atomic Cl adsorbed on bare Ge(111), with adatoms and rest atoms (2×2), coverage 0.60 per nm² by r2SCAN+rVV10 (remark: this method missed its lab check; the gap nearly closes, so it's sensitive to the cell and method) -> adsorption energy (negative if bound) -3.39 eV, binding energy relative to ½ Cl2 (negative = more stable than ½ Cl2) -2.08 eV